{"formula": "Ca2InMoO6", "sg": "C2/m", "xc": "r2SCAN+U", "elastic constant C11 [GPa]": 242, "elastic constant C12 [GPa]": 96.3, "elastic constant C13 [GPa]": 123, "elastic constant C22 [GPa]": 261, "elastic constant C23 [GPa]": 115, "elastic constant C33 [GPa]": 274}
{"formula": "orthorhombic Al₂MgBaSi", "sg": "Imm2", "xc": "r2SCAN", "elastic constant C44 [GPa]": 52.7, "elastic constant C55 [GPa]": 40.2, "elastic constant C66 [GPa]": 42.3}
{"formula": "monoclinic GaInLa₄", "sg": "C2/m", "xc": "r2SCAN", "elastic constant C44 [GPa]": 25.6, "elastic constant C55 [GPa]": 22.6, "elastic constant C66 [GPa]": 26.0, "elastic constant C15 [GPa]": -12.4, "elastic constant C25 [GPa]": -3.9, "elastic constant C35 [GPa]": 1.3}
{"formula": "cubic Zn₂Nb", "sg": "Fd3̄m", "xc": "r2SCAN", "elastic constant C11 [GPa]": 293, "elastic constant C12 [GPa]": 87.9, "elastic constant C44 [GPa]": 92.5}